{"formula": "the reaction Pt(CH3)3(Cp)* + H* → Pt(CH3)2(Cp)* + CH4* on Si-terminated PtSi(011) (axes b < a < c) precovered with 2.5 H per nm²", "case": "1.58 nm² cell", "xc": "optB88-vdW//rev-vdW-DF2", "remark": "the same calculation in rev-vdW-DF2 missed its lab check on clean surfaces' barriers", "barrier height from the separately adsorbed reactants [eV]": 0.98, "transition-state destabilisation relative to the clean surface, both energies referenced to the gas (positive = less stable) [eV]": 0.03}
{"formula": "*H2O + *O → 2 *OH over Ti5Si3(0001) (Si/Ti-terminated)", "xc": "optB88-vdW//rev-vdW-DF2", "remark": "the same calculation in rev-vdW-DF2 missed its lab check; the program warned about an electronic state; an adsorbed atom has sunk below the surface; the barrier may be too low, as DFT didn't follow the whole path", "barrier height from the separately adsorbed reactants [eV]": 0.96}